MgSi in P21/m, Li interstitial (Li_i) by r²SCAN -> insertion voltage for a single Li atom -0.61 V, relaxation volume Ω_rel of an interstitial lithium atom 52.1 Å³, change in total magnetization of the cell upon insertion of one Li atom 0.00 Bohr magnetons